Task: estimate the r²SCAN result for Ga3Fe8Cr in P-1 (middle pair) (remark: doubtful).
Answer: D(E) averaged from about 0.4 eV below to about 0.4 eV above E_F 0.596 states/eV per atom, spin polarization near the Fermi level -30.21 %, total spin magnetic moment of the cell 32.25 Bohr magnetons and largest local spin magnetic moment μ_spin 2.767 Bohr magnetons

Task: estimate the HSE06 result for Co-site Be (BeCo) in CoPdO2 delafossite (1 in every 7 substituted).
Answer: D(E) averaged from about 0.4 eV below to about 0.4 eV above E_F 0.070 states/eV per atom

Task: estimate the LDA result for SnTiS4 in C2/m.
Answer: D(E) averaged from about 0.4 eV below to about 0.4 eV above E_F 0.259 states/eV per atom

Task: estimate the vdW-DF2 result for IrNb3 in Pm-3n.
Answer: D(E) averaged from about 0.4 eV below to about 0.4 eV above E_F 0.826 states/eV per atom

Task: estimate the PBEsol result for YAgAl4Ge2 in R-3m.
Answer: D(E) averaged from about 0.4 eV below to about 0.4 eV above E_F 0.242 states/eV per atom

Task: estimate the rSCAN result for ordered TaW0.5Mo0.5 in Fm-3m.
Answer: D(E) averaged from about 0.4 eV below to about 0.4 eV above E_F 0.730 states/eV per atom

Q: What does r²SCAN give for Al2Au2Sr in P4/nmm?
A: The D(E) averaged from about 0.4 eV below to about 0.4 eV above E_F is 0.444 states/eV per atom.

Q: What does PBEsol give for SnAlTi6C2 in Fm-3m?
A: The D(E) averaged from about 0.4 eV below to about 0.4 eV above E_F is 0.864 states/eV per atom, the G_H is 82.36 GPa, the E_VRH is 211.5 GPa, the highest Γ-point phonon frequency of the simulation cell is 675.6 cm-1, the ΔE_mix vs. Pm-3m Ti3AlC and Pm-3m Ti3SnC is -6.328 meV atom⁻¹ and the polycrystalline Poisson's ratio ν (Hill average) is 0.284.